At the r2SCAN level, La solute in orthorhombic RhSi (Pnma) (chemical potentials bounded by the elemental phases or spontaneous vacancy formation, competing compounds not considered) (remark: this method missed its lab check; may not be converged with the cell's size; this route is in doubt) shows an equilibrium activation energy Q for diffusion via Si vacancies in the Rh-rich limit, measured from its lowest-energy site of 1.45 eV and an activation energy for Si-vacancy-mediated diffusion at equilibrium under Si-rich conditions, referenced to the most stable site of 4.35 eV. At the optB86b-vdW on r2SCAN geometries level, dissolved Sb in CoSi2 (Fm-3m) (rich limits set by the pure elements or spontaneous vacancies, ignoring other compounds) (remark: the same calculation in r2SCAN missed its lab check; this route is in doubt) shows an equilibrium activation energy Q for diffusion via Si vacancies in the Co-rich limit, measured from its lowest-energy site of 2.78 eV and an activation energy for Si-vacancy-mediated diffusion at equilibrium under Si-rich conditions, referenced to the most stable site of 3.45 eV.